Calculated properties

Y2MnS4 [Fd-3m] by r2SCAN meta-GGA → rms atomic displacement of yttrium per Cartesian direction at 298 K 0.095 angstrom, rms atomic displacement of manganese per Cartesian direction at 298 K 0.101 angstrom, rms atomic displacement of sulfur per Cartesian direction at 298 K 0.097 angstrom
LiLa2SbO6 [P21/c] by r2SCAN meta-GGA → rms atomic displacement of lithium per Cartesian direction at 298 K 0.129 angstrom, rms atomic displacement of lanthanum per Cartesian direction at 298 K 0.077 angstrom, rms atomic displacement of antimony per Cartesian direction at 298 K 0.061 angstrom, rms atomic displacement of oxygen per Cartesian direction at 298 K 0.089 angstrom
BaMnPF [P4/nmm] by r2SCAN meta-GGA → rms atomic displacement of barium per Cartesian direction at 298 K 0.091 angstrom, rms atomic displacement of manganese per Cartesian direction at 298 K 0.088 angstrom, rms atomic displacement of phosphorus per Cartesian direction at 298 K 0.088 angstrom, rms atomic displacement of fluorine per Cartesian direction at 298 K 0.107 angstrom
Sc6Ru7Al16 [Fm-3m] by r2SCAN meta-GGA → rms atomic displacement of scandium per Cartesian direction at 298 K 0.084 angstrom, rms atomic displacement of ruthenium per Cartesian direction at 298 K 0.068 angstrom, rms atomic displacement of aluminum per Cartesian direction at 298 K 0.075 angstrom
Sc2Ir [Fd-3m] by r2SCAN meta-GGA → rms atomic displacement of scandium per Cartesian direction at 298 K 0.090 angstrom, rms atomic displacement of iridium per Cartesian direction at 298 K 0.094 angstrom
CsCl-type RhZn by r2SCAN meta-GGA → rms atomic displacement of rhodium per Cartesian direction at 298 K 0.073 angstrom, rms atomic displacement of zinc per Cartesian direction at 298 K 0.076 angstrom
Ho2Cu2In [P4/mbm] by r2SCAN meta-GGA → rms atomic displacement of holmium per Cartesian direction at 298 K 0.092 angstrom, rms atomic displacement of copper per Cartesian direction at 298 K 0.101 angstrom, rms atomic displacement of indium per Cartesian direction at 298 K 0.104 angstrom
Rb3BiO3 [P213] by r2SCAN meta-GGA → rms atomic displacement of rubidium per Cartesian direction at 298 K 0.151 angstrom, rms atomic displacement of bismuth per Cartesian direction at 298 K 0.131 angstrom, rms atomic displacement of oxygen per Cartesian direction at 298 K 0.158 angstrom